Computed values

[PBEsol (partly with r²SCAN force constants) + T-matrix and Boltzmann transport] zinc-blende SiC, W at the C position, q = +4, W relaxed into a vacancy–W_i-like complex, phonon–electron scattering omitted, n_def = 1 × 10^20 cm^-3 (remark: the same calculation in r2SCAN missed its lab check on dopants that give free carriers): average phonon-defect scattering rate at 2 THz due to the mass difference only = 4.8 ns⁻¹, average phonon-defect scattering rate at 3 THz due to the mass difference only = 72 ns⁻¹, average phonon-defect scattering rate at 4 THz due to the mass difference only = 790 ns⁻¹, average phonon-defect scattering rate at 6 THz due to the mass difference only = 110 ns⁻¹, average phonon-defect scattering rate at 8 THz due to the mass difference only = 66 ns⁻¹, average phonon-defect scattering rate at 12 THz due to the mass difference only = 94 ns⁻¹